Computed values

Task: estimate the LAK on r2SCAN geometries result for zinc-doped GaAlAs2 (P-4m2) containing 3.4×10²⁰ cm⁻³ of substitutional Zn_Ga (3.12% of that sublattice) (ordered-alloy model without spin-orbit coupling, periodic arrangement of neutral dopant atoms, undoped bulk r2SCAN cell dimensions) (remark: not checked against measurements).
Answer: rigid-band EV − EF of the undoped host at the same hole density 0.120 eV and rigid-band density of states at the Fermi level of the undoped host at the same hole concentration 4.6e+21 per eV per cm³

Task: estimate the LAK on r2SCAN geometries result for aluminum-doped Si3Ge (P-4m2) containing 1.9×10²⁰ cm⁻³ of substitutional Al_Si (0.521% of that sublattice) (ordered (non-random) alloy, ordered array of neutral dopants, site adjacent to 2 Si and 2 Ge atoms, undoped-host r2SCAN cell, site point group C2v, SOC off) (remark: not checked against measurements; another form is close in energy, and other methods may prefer it).
Answer: rigid-band EV − EF of the undoped host at the same hole density 0.120 eV and rigid-band density of states at the Fermi level of the undoped host at the same hole concentration 2.6e+21 per eV per cm³